Calculations on the reaction OH* + phenol → OPh* + H2O on a-Al2O3 (7.2 OH/nm²) (1.11 nm² supercell) with HSE06-D3(BJ)//r2SCAN+rVV10 (remark: not checked against measurements; one patch of a glass that a learned potential made; other bonds change too; the slab has a lower form) yield a reaction energy (from the separated reactants to the separated products) of -0.72 eV and a desorption energy of the gaseous product of 0.04 eV.